Calculations on kutnohorite CaMn(CO$_{3}$)$_{2}$ with r2SCAN+U yield a lowest optical phonon frequency of 122 cm⁻¹.
With r2SCAN, we obtain for MgPt$_{3}$O$_{6}$ (Cmmm, no. 65) a bulk modulus B$_{0}$ of 212 GPa.
Calculations on bixbyite dititanium trioxide with r2SCAN+U yield a magnetic moment per atom of 0.4 μ_B/atom.
Calculations on Li3Y3W2O12 (Ia-3d) with r2SCAN yield a bulk modulus B$_{0}$ of 143 GPa.
With DD-RSH-CAM with spin-orbit coupling, we obtain for inverse spinel magnesium orthostannate (Imma, no. 74) a calculated difference between the lowest direct and fundamental band gaps (E$_{dir}$ − E$_{g}$) in DD-RSH-CAM of 0.00 eV.
With r2SCAN, we obtain for Sr$_{4}$Ti$_{4}$O$_{11}$ (P4/mmm, no. 123) a magnetic moment per atom of 0.0 μ_B/atom.
With r2SCAN, we obtain for GdTaO$_{3}$ (Amm2, no. 38) a cell volume per atom of 13 A^3/atom.
With r2SCAN, we obtain for Cs$_{2}$RbCa$_{2}$VMo$_{2}$O$_{12}$ (C2/c, no. 15) a bulk modulus B$_{0}$ of 44 GPa.
Calculations on FeSe$_{2}$ (iron diselenide) (Pa$\bar{3}$, no. 205) with HSE06 yield a calculated E$_{g}$ (direct) of 1.58 eV.
Calculations on the (110) surface of CuFe4AlS8 (F-43m) with r2SCAN yield a work function φ of 5.8 eV.
Calculations on Tl$_{2}$In$_{10}$Ge$_{3}$Te$_{19}$ (C2, no. 5) with r2SCAN+rVV10 yield a cell volume per atom of 35 A^3/atom.
With HSE06, we obtain for MgBe2AlN3 (R3m) a cell volume per atom of 8 A^3/atom.
Calculations on Ca3MgAl6O13 (R3m) with r2SCAN yield a cell volume per atom of 14 A^3/atom.
With r2SCAN+rVV10, we obtain for the (0001) surface of W2Se3S (P63/mmc) a surface energy σ of 0.2 J m-2.
With r2SCAN, we obtain for a (110)-oriented surface of germanium-I a surface energy σ of 1.2 J m-2. Experiment gives Ge (Fd-3m) a surface energy of 1.06 J/m² ({111} implied).
Calculations on K2LiVO4 (P21/c) with HSE06 yield a calculated bandgap of 5.6 eV.
Calculations on DyBiSbAsSe$_{6}$ (P2$_{1}$/m, no. 11) with r2SCAN+rVV10 yield a volumetric mass density of 6.54 g/cm^3 and a formation energy with respect to competing phases of 32 meV per atom.
With r2SCAN, we obtain for L12 Ni$_{3}$Pt (Pm$\bar{3}$m, no. 221) a magnetic moment per atom of 0.7 μ_B/atom. In experiments on it, the saturation moment per atom is 0.415 μB (Cu3Au type, 0 K, ordered state).
With r2SCAN, we obtain for Cs3Ge (P1) a cell volume per atom of 84 A^3/atom.
With phonons at Γ and the response to a field (r2SCAN+rVV10), we obtain for Tl$_{2}$In$_{2}$Ga$_{2}$Te$_{9}$ (P$\bar{4}$, no. 81) (temperature: 600, bands: hse06, carriers: electrons, doping: 19) an ε$_{s}$ (AMSET input) of 27.2 and an effective polar optical phonon energy of 11 meV.
With r2SCAN, we obtain for Sm$_{2}$RhAg (Fm$\bar{3}$m, no. 225) a cell volume per atom of 23 A^3/atom.
Calculations on KNaMo2O4 (C2/m) with r2SCAN+U yield a G-modulus of 57 GPa and an elastic modulus of 145 GPa.
With isotropic Eliashberg theory in r2SCAN, we obtain for TiGe2 (Cmcm) (spin-orbit: if heavy) an isotropic Eliashberg T$_{c}$ of 0.0 K.
Calculations on Ti$_{4}$V$_{2}$O$_{11}$ (P$\bar{1}$, no. 2) with r2SCAN+U yield a cell volume per atom of 10 A^3/atom.